When Ag2Ga2GeO6 [C2/m] is calculated with revTPSS (remark: doubtful: it includes the strain energy of another functional's geometry), the energy of formation is -1.32 eV per atom.